First-principles data

| formula | space group | theory | result |
|---|---|---|---|
| CaMgTl2Al | I-4m2 | DFT-PBEsol | electronic density of states near the Fermi level (within about 0.2 eV) 0.267 states/eV per atom |
| Nb<sub>4</sub>Zn | #69 | DFT-PBEsol | electronic density of states near the Fermi level (within about 0.2 eV) 0.915 states/eV per atom |
| Mn<sub>2</sub>Fe<sub>5</sub>Pd<sub>3</sub> | #10 | DFT-r2SCAN | electronic density of states near the Fermi level (within about 0.2 eV) 0.563 states/eV per atom; spin polarisation in the vicinity of the Fermi level -52.63 %; largest atomic spin magnetic moment 3.647 μ_B |
| ordered In<sub>2</sub>Se<sub>0.5</sub>S<sub>0.5</sub> | #38 | r2SCAN+SOC | electronic density of states near the Fermi level (within about 0.2 eV) 0.212 states/eV per atom |